{"formula": "bare Ru(0001)", "case": "tetrakis(dimethylamido)hafnium adsorbed on a full inhibitor layer of ethanol (bound by EtOH → C2H5O* + ½ H2; 5.7 per nm²), less one molecule per cell,, 1.57 nm² cell, gas at 10 Pa", "xc": "transition-state theory on optB88-vdW//r²SCAN+rVV10", "remark": "not checked against measurements; the inhibitors move aside, over an unknown barrier; with estimated vibrations", "log10 of the equilibrium fractional coverage by the intact molecule at 250 °C, ignoring reactions": -9.8}
{"formula": "clean (110) surface of molybdenum", "case": "MoCl5 adsorbed on a full inhibitor layer of acetone (bound by acetone → C3H5O* + ½ H2; 4.6 per nm²), lateral cell area 1.54 nm², under 10 Pa of gas", "xc": "transition-state theory on optB88-vdW//r²SCAN+rVV10", "remark": "not checked against measurements; each molecule is taken to wait as the bound ion; the adsorbed precursor is ionized, so this holds only at about one per cell; with estimated vibrations", "log10 of the equilibrium fractional coverage by the intact molecule at 400 °C, ignoring reactions": -1.3}
{"formula": "Si(110), with one H on each top Si atom", "case": "BCl3 adsorbed, 1.25 nm² cell, gas at 10 Pa", "xc": "transition-state theory on optB88-vdW//r²SCAN+rVV10", "remark": "not checked against measurements", "log10 of the equilibrium fractional coverage by the intact molecule at 250 °C, ignoring reactions": -8.3}
{"formula": "OH-terminated amorphous Al2O3 (7.2 OH nm⁻²)", "case": "1-hexene adsorbed, lateral cell area 1.11 nm², under 10 Pa of gas", "xc": "transition-state theory on rev-vdW-DF2//r²SCAN+rVV10", "remark": "not checked against measurements; one patch of a glass that a learned potential made; the slab has a lower form", "log10 of the equilibrium fractional coverage by the intact molecule at 250 °C, ignoring reactions": -6.9}
{"formula": "OH-terminated amorphous SiO2 (4.1 OH nm⁻²)", "case": "Mo(CO)6 adsorbed on a full inhibitor layer of butyltrihydroxysilane (bound by Si(nBu)(OH)3 + H* → SiC4H11O2* + H2O; 2.8 per nm²), lateral cell area 1.45 nm², under 10 Pa of gas", "xc": "transition-state theory on ωB97M-V//r²SCAN+rVV10", "remark": "not checked against measurements; one patch of a glass that a learned potential made; the slab has a lower form; with estimated vibrations", "log10 of the equilibrium fractional coverage by the intact molecule at 250 °C, ignoring reactions": -6.4}
{"formula": "wurtzite-structure (B4) CoO(0001) with 5.7 bridging OH per nm², standing in for the native oxide of cobalt", "case": "bis(ethylcyclopentadienyl)ruthenium adsorbed on a full inhibitor layer of aniline (bound by aniline + OH* → C6H6N* + H2O; 3.6 per nm²), less one molecule per cell,, lateral cell area 1.40 nm², under 10 Pa of gas", "xc": "transition-state theory on HSE06-D3(BJ)//r²SCAN+rVV10", "remark": "not checked against measurements; the reference layer relaxed to a lower form; with estimated vibrations", "log10 of the equilibrium fractional coverage by the intact molecule at 250 °C, ignoring reactions": -4.5}
{"formula": "O-terminated TiN(111) with 1 ML O on the sites of the next N layer and H on 1/3 of the O atoms", "case": "tricarbonyl(cycloheptatriene)molybdenum adsorbed, lateral cell area 0.93 nm², under 10 Pa of gas", "xc": "transition-state theory on optB88-vdW//r²SCAN+rVV10", "remark": "not checked against measurements", "log10 of the equilibrium fractional coverage by the intact molecule at 250 °C, ignoring reactions": -5.0}
{"formula": "OH-terminated amorphous HfO2 (6.7 OH nm⁻²)", "case": "bis(ethylcyclopentadienyl)ruthenium adsorbed on a full inhibitor layer of (dimethylamino)trimethylsilane (bound by SiMe3(NMe2) + H* → SiC3H9* + C2H7N; 2.5 per nm²), lateral cell area 1.19 nm², under 10 Pa of gas", "xc": "transition-state theory on optB88-vdW//r²SCAN+rVV10", "remark": "not checked against measurements; one patch of a glass that a learned potential made; with estimated vibrations", "log10 of the equilibrium fractional coverage by the intact molecule at 250 °C, ignoring reactions": -4.0}
{"formula": "clean (110) surface of tungsten", "case": "butanethiol adsorbed, lateral cell area 1.13 nm², under 10 Pa of gas", "xc": "transition-state theory on rev-vdW-DF2//r²SCAN+rVV10", "remark": "this method missed its lab check on desorption", "log10 of the equilibrium fractional coverage by the intact molecule at 250 °C, ignoring reactions": 0.0}
{"formula": "β-Si3N4(0001) with 6.0 OH and 6.0 NH per nm²", "case": "tetrakis(dimethylamido)hafnium adsorbed on a full inhibitor layer of bis(dimethylamino)dimethylsilane (bound by SiMe2(NMe2)2 + H* → SiC4H12N* + C2H7N; 2.0 per nm²), 1.50 nm² cell, gas at 10 Pa", "xc": "transition-state theory on HSE06-D3(BJ)//r²SCAN+rVV10", "remark": "not checked against measurements; the slab has a lower form; with estimated vibrations", "log10 of the equilibrium fractional coverage by the intact molecule at 250 °C, ignoring reactions": -9.7}
{"formula": "clean (111) surface of copper", "case": "1,3-dimethylimidazol-2-ylidene adsorbed, lateral cell area 0.88 nm², under 10 Pa of gas", "xc": "transition-state theory on rev-vdW-DF2//r²SCAN+rVV10", "remark": "this method missed its lab check on desorption", "log10 of the equilibrium fractional coverage by the intact molecule at 250 °C, ignoring reactions": -0.1}
{"formula": "bare Si0.5Ge0.5(100), with buckled dimers (p(2×2))", "case": "SiH4 adsorbed, 1.22 nm² cell, gas at 10 Pa", "xc": "transition-state theory on HSE06-D3(BJ)//r²SCAN+rVV10", "remark": "not checked against measurements; one random arrangement of the alloy", "log10 of the equilibrium fractional coverage by the intact molecule at 250 °C, ignoring reactions": -5.6}